Relaxed structures from a DFT study of the gas-phase abstraction HfF4 + GeH3 → HfF3 + GeH3F

They can include metastable forms and fragments. Learned potentials proposed many of the starting structures.

The reactants' complex (4 F, 1 Ge, 3 H and 1 Hf atoms, doublet), relaxed in ωB97X-D3(BJ):
9
pbc="F F F"
Hf -0.431 0.76 -1.213
F 0.748 1.945 -0.277
F -0.98 1.743 -2.753
F -2.058 0.383 -0.274
F 0.433 -0.801 -1.911
Ge 0.485 -0.856 1.363
H 2.011 -0.954 1.25
H -0.221 -2.213 1.266
H 0.014 -0.006 2.549
